Computed values

| crystal | space group | theory | result |
|---|---|---|---|
| monoclinic La2PdS3 (lanthanum palladium sulfide) | C2/c, No. 15 | r²SCAN+rVV10 | number of electrons in occupied 5d states per La atom 1.8; number of electrons in occupied 4f states per La atom 0.2; La 4f-band center vs. VBM (occupied states) -1.88 eV; number of electrons in occupied 4d states per Pd atom 9.2; Pd 4d-band center vs. VBM (occupied states) -1.73 eV; number of electrons in occupied 3p states per S atom 4.7 |
| orthorhombic rubidium metatitanate | Cmcm, No. 63 | r²SCAN shifted to the HSE06 gap | refractive index na at 589 nm 1.79; index of refraction along b at a wavelength of 589 nm 1.86; index of refraction along c at a wavelength of 589 nm 1.85 |